DFT results

tetragonal LaBa₃O₄ in I4/mmm, No. 139, (100)-oriented surface, 8.0 Å thick
functional: DFT-HSE06
WF: 2.52 eV

tetragonal GaIr₂W in P4/mmm, No. 123, (110)-oriented surface, 10.0 Å thick
functional: DFT-HSE06
WF: 4.73 eV

SnAg₅Au₆, (010)-cut slab, ~9 Å slab cut parallel to {11-20} of the hexagonal parent structure, with Cu occupying the outermost Ag sites
functional: HSE12
WF: 4.53 eV

Te in Pm-3m, (110) surface, 8.9 Å film
functional: DFT (LDA)
WF: 4.93 eV
experimental value: Te (P3121): work function = 4.73 eV (thermal work function)

tetragonal In₄AuTi₅ in P4/mmm, No. 123, (101)-oriented surface, 11.7 Å thick
functional: DFT-HSE06
WF: 3.61 eV

orthorhombic Cu₂Au₃Pd₃ in Immm, No. 71, (100)-oriented surface, 9.8 Å thick
functional: HSE12
WF: 5.02 eV

monoclinic NbZr₅C₆ in C2/m, No. 12, (010)-oriented surface, 9.8 Å thick
functional: DFT-PBEsol
WF: 3.22 eV

tetragonal In₄Rh₅Nb in P4/mmm, No. 123, (101)-oriented surface, 11.9 Å thick
functional: DFT-PBEsol
WF: 4.06 eV

orthorhombic AlTi₂O₅ in Cmcm, No. 63, (001)-oriented surface, 19.3 Å thick
functional: r2SCAN+D3(BJ)
WF: 3.17 eV

monoclinic ordered W₀.₈Mo₀.₂Si₂ in C2/m, No. 12, (001)-oriented surface, 14.8 Å thick
functional: r2SCAN+rVV10
WF: 5.19 eV

PtFe₂, (001)-cut slab, thickness ≈ 11 Å
functional: DFT-HSE06
WF: 4.59 eV

monoclinic Zn₂Pt₂Ti in C2/m, No. 12, (001)-oriented surface, 4.4 Å thick
functional: DFT-PBEsol
WF: 4.53 eV

trigonal HfScN in P3m1, No. 156, (112̄0)-oriented surface, 8.0 Å thick
functional: optB88-vdW
WF: 3.32 eV

SnInZn₂Ba, (100)-cut slab, thickness t ≈ 9 Å (ordered-cell indices)
functional: SOGGA
WF: 3.53 eV

Zr3AlN, (110) film, about 10 Å thick, with Zn for the outermost Al
functional: HISS
WF: 3.19 eV

tetragonal Cu₂CeSi₂ in I4/mmm, No. 139, (100)-oriented surface, 8.1 Å thick
functional: HISS
WF: 3.93 eV

tetragonal ordered CoGa₀.₈Al₀.₂ in P4/mmm, No. 123, (110)-oriented surface, 4.0 Å thick
functional: DFT-HSE06
remark: doubtful
WF: 4.34 eV

trigonal Al₃Cu₂ in P3̄m1, No. 164, (112̄0)-oriented surface, 6.1 Å thick
functional: HISS
WF: 4.67 eV

tetragonal Ni₃CoFe in I4mm, No. 107, (100)-oriented surface, 7.4 Å thick
functional: DFT-HSE06
remark: doubtful
WF: 4.07 eV

tetragonal Pd₄Cr in I4/m, No. 87, (001)-oriented surface, 3.9 Å thick
functional: MS1
remark: not the ground state
WF: 4.76 eV

orthorhombic ReWSSe₃ in Pmn2₁, No. 31, 2D sheet, 1L nanosheet
functional: r2SCAN+D3(BJ)
remark: doubtful: the cells may differ in a second way, such as a distortion that only some of them made, so their differences needn't come from the stated change
WF: 4.40 eV

Sn₄CuAuPd₂, (101̄0)-cut slab, approx. thickness 11 Å, Pb instead of the outermost Sn
functional: optPBE-vdW
WF: 4.05 eV

rhombohedral MoTiC₂ in R3̄m, No. 166, (101̄0)-oriented surface, 5.3 Å thick
functional: r2SCAN+rVV10
WF: 4.24 eV

rhombohedral Rh₂V₃Ta₃ in R32, No. 155, (101̄0)-oriented surface, 4.0 Å thick
functional: DFT-r2SCAN
WF: 4.11 eV